1. tetragonal AgCl2Na (P4/mmm), ε_biax = +1.6% in the (110) plane: WC calculated lowest direct bandgap 3.212 eV
2. orthorhombic BN (Fmm2): rVV10 density 2.247 g/cc, average nearest-neighbour interatomic distance 1.452 Å, lattice parameter a 2.518 Å, b-axis lattice constant 6.691 Å, lattice constant c 4.355 Å, minimum B–neighbor distance d_min 1.452 Å [measured: BN (cubic, F-43m): density = 3400 kg/m³]
3. orthorhombic As2Ga2In3P3 (Imm2): SevenNet-0 (machine-learned potential) atomic volume 25.2 A^3/atom
4. Na4SnO3 (Cc), -0.8% biaxial strain in the (100) plane: r2SCAN atomic volume 16.3 A^3/atom
5. In4PAs2Sb (Aem2): PBE calculated band gap 0.00 eV
6. tetragonal ordered Ga0.25Al0.75N (P-4m2): r2SCAN atomic volume 10.7 A^3/atom
7. trigonal As2Ga3P (P3m1), P3m1-ordered, unlike-pair fraction 33%: PBEsol density 4.958 g/cc, average nearest-neighbour interatomic distance 2.401 Å, lattice parameter a 3.936 Å, lattice constant c 19.47 Å
8. triclinic CrN3Sr2 (P-1), external pressure of 3 GPa: HSEsol calculated band gap 1.86 eV
9. monoclinic ordered Mg0.5Zn0.5O (C2): PBEsol atomic volume 11.9 A^3/atom
10. TaNbCN (Cm), -1.2% uniaxial strain along [010]: PBEsol lattice parameter a 15.70 Å, b-axis lattice constant 2.983 Å, lattice constant c 5.442 Å, density 11.73 g/cc, average nearest-neighbour interatomic distance 2.188 Å, smallest first-neighbour distance of carbon 2.173 Å
11. hexagonal SZn (P6_3mc), initial space group P63mc, form 1: PBE0@PBE calculated band gap 4.16 eV [measured: SZn (phase not stated): band gap = 3.54 eV (298 K)]
12. hexagonal MoReS8W2 (P-6m2), +2% biaxial strain parallel to (0001), zero out-of-plane strain: PBE+D3(BJ) N(E) within ~0.4 eV of EF 0.270 states/eV per atom, E(ε) − E(0) 8.534 meV per atom, mean in-plane stress σ∥ (positive = tensile) 3.995 GPa